amorphous In-Ga-Zn-O (In:Ga:Zn = 1:4:1), Ga atom (bonded to 4 O at 1.80 to 1.88 Å), undefected host, quenched structure no. 3 / r2SCAN with semicore states (remark: such values missed their lab check; a learned potential made the glass) / C_Q (e²qQ/h) of ⁷¹Ga: -14.1 MHz
amorphous In-Ga oxide (In:Ga = 1:1), Ga atom (bonded to 4 O; 3.61 Å from the defect) at an O vacancy with one H 3.4 Å away (charge -1; as H on metal; the missing O was bonded to 3 In and 1 Ga; the metals nearest to the vacant site are In at 1.5 Å, In at 2.0 Å, Ga at 2.2 Å, In at 3.3 Å and Ga at 3.6 Å) / LAK on r2SCAN geometries (remark: such values missed their lab check; a learned potential made the glass; metals trap two of the electrons, and in HSE06 such forms are almost never as stable as charge +1; the sign means little, as η is near 1) / C_Q (e²qQ/h) of ⁷¹Ga: 14.4 MHz
amorphous Ga$_2$O$_3$, Ga atom (bonded to 4 O at 1.80 to 1.89 Å) (the higher in coupling of 2 such), undefected host, quenched structure no. 7 / LAK on r2SCAN geometries (remark: such values missed their lab check; a learned potential made the glass; the sign means little, as η is near 1) / C_Q (e²qQ/h) of ⁷¹Ga: 19.6 MHz
amorphous In-Ga-Zn-O (In:Ga:Zn = 2:3:1), Ga atom (bonded to 4 O; 3.90 Å from the defect) at an O vacancy holding one H (charge -1; as H on metal; the missing O was bonded to 1 In and 2 Ga; nearest metals In at 1.8 Å, Ga at 1.8 Å, Ga at 2.4 Å, Zn at 2.8 Å and In at 2.9 Å) / r²SCAN (remark: such values missed their lab check; a learned potential made the glass; metals trap two of the electrons, and in HSE06 such forms are almost never as stable as charge +1) / C_Q (e²qQ/h) of ⁷¹Ga: 7.2 MHz / quadrupolar asymmetry parameter η$_Q$: 0.32
amorphous indium gallium oxide with an atomic In:Ga ratio of 1:5, Ga atom (bonded to 4 O; 2.56 Å from the defect) at interstitial H (charge +1; as a hydroxyl; nearest metals Ga at 2.3 Å, Ga at 2.5 Å, In at 2.5 Å, Ga at 2.6 Å and Ga at 3.0 Å) / r²SCAN (remark: such values missed their lab check; a learned potential made the glass) / C_Q (e²qQ/h) of ⁷¹Ga: -18.4 MHz / quadrupolar asymmetry parameter η$_Q$: 0.56
amorphous indium gallium oxide with an atomic In:Ga ratio of 1:2, Ga atom (bonded to 4 O at 1.81 to 1.92 Å) (the higher in coupling of 2 such), undefected host, quenched structure no. 6 / LAK on r2SCAN geometries (remark: such values missed their lab check; a learned potential made the glass) / C_Q (e²qQ/h) of ⁷¹Ga: 20.0 MHz
amorphous gallium zinc oxide with an atomic Ga:Zn ratio of 1:1, Ga atom (bonded to 5 O at 1.88 to 2.02 Å), undefected host, quenched structure no. 3 / r2SCAN with semicore states (remark: such values missed their lab check; a learned potential made the glass) / C_Q (e²qQ/h) of ⁷¹Ga: -25.3 MHz
amorphous In-Ga-Zn-O (In:Ga:Zn = 2:1:1), Ga atom (bonded to 4 O; 3.57 Å from the defect) at an O vacancy with one H 2.9 Å away (charge -1; as H on metal; the missing O was bonded to 2 In, 1 Ga and 1 Zn; the metals nearest to the vacant site are Ga at 1.6 Å, In at 1.9 Å, Zn at 2.3 Å, In at 2.3 Å and Zn at 3.0 Å) / r²SCAN (remark: such values missed their lab check; a learned potential made the glass; it may ionize in a larger cell; metals trap two of the electrons, and in HSE06 such forms are almost never as stable as charge +1) / C_Q (e²qQ/h) of ⁷¹Ga: -23.0 MHz / quadrupolar asymmetry parameter η$_Q$: 0.76
amorphous In-Ga-Zn-O (In:Ga:Zn = 2:1:2), Ga atom (bonded to 4 O at 1.80 to 1.89 Å), undefected host, quenched structure no. 7 / r2SCAN with semicore states (remark: such values missed their lab check; a learned potential made the glass) / C_Q (e²qQ/h) of ⁷¹Ga: 16.3 MHz
amorphous In-Ga-Zn-O (In:Ga:Zn = 1:3:6), Ga atom (bonded to 4 O; 2.80 Å from the defect) at interstitial H (charge -1; as a hydroxyl; nearest metals Zn at 2.4 Å, Ga at 2.4 Å, Ga at 2.6 Å, Ga at 2.8 Å and Zn at 3.1 Å) / r²SCAN (remark: such values missed their lab check; a learned potential made the glass; metals trap two of the electrons, and in HSE06 such forms are almost never as stable as charge +1) / C_Q (e²qQ/h) of ⁷¹Ga: -18.5 MHz / quadrupolar asymmetry parameter η$_Q$: 0.35
amorphous Ga-Zn oxide (Ga:Zn = 2:1), Ga atom (bonded to 4 O; 3.09 Å from the defect) at an O vacancy (charge +2; the missing O was bonded to 3 Ga; nearest metals Ga at 2.3 Å, Ga at 2.4 Å, Ga at 2.7 Å, Zn at 2.9 Å and Ga at 3.1 Å) / r²SCAN (remark: such values missed their lab check; a learned potential made the glass; includes a lasting rearrangement of the glass) / C_Q (e²qQ/h) of ⁷¹Ga: 14.9 MHz / quadrupolar asymmetry parameter η$_Q$: 0.28
amorphous In-Ga-Zn-O (In:Ga:Zn = 1:3:2), Ga atom (bonded to 4 O; 3.95 Å from the defect) at interstitial H (charge -1; as a hydroxyl; nearest metals Zn at 2.6 Å, Zn at 2.7 Å, Ga at 2.7 Å, In at 2.8 Å and Ga at 2.9 Å) / HSE06 on r2SCAN geometries (remark: such values missed their lab check; a learned potential made the glass; metals trap two of the electrons, and in HSE06 such forms are almost never as stable as charge +1) / C_Q (e²qQ/h) of ⁷¹Ga: 17.9 MHz